Computed values

r²SCAN predicts that monoclinic Ag2CdSnS2Se2 (space group C2, No. 5) has a calculated maximum bandgap in the neighbourhood of the Fermi energy of 0.421 eV and a calculated E_gap (HOMO-LUMO) of 0.421 eV.